Simulation summary

scalar-relativistic LDA run on two-atom system of uncharged Zn and Ir in free space, lowest potential curve found, separated-atom asymptote set to zero (remark: not checked against measurements; lacks spin-orbit coupling, which matters here) finished: E_int at R = 1 Å = 164.6 eV, E_int at R = 1.1 Å = 101.7 eV, E_int at R = 1.2 Å = 63.11 eV, E_int at R = 1.3 Å = 39.16 eV, E_int at R = 1.4 Å = 23.99 eV, E_int at R = 1.5 Å = 14.29 eV